Calculated properties

r2SCAN meta-GGA predicts that a self-trapped electron in Cu6SnWS8 in F-43m (remark: no self-trapped carrier was found) has a self-trapping energy of 0.00 eV.
r2SCAN meta-GGA predicts that electron self-trapping in tetragonal BaSr2F6 in I4/mmm (remark: the carrier may be free) has a self-trapping energy of 0.64 eV, a level depth from the CBM (E_CBM − E) of 2.00 eV, an energy cost of the lattice distortion of 1.36 eV and a barrier height for site-to-site hopping of 0.33 eV.